Crystal  System  Theory  Remark  Stable charge across the gap of Si0.75Ge0.25 [e]
O interstitial near the interface of SiO$_2$ and Si$_{0.75}$Ge$_{0.25}$(110) strained to Si  0.3 Å into the Si0.75Ge0.25 from interface 1, bonded to 2 Si at charge 0, bonded to 2 Si at charge -2  r2SCAN meta-GGA  one site in one model; shallow levels aren't counted  0.00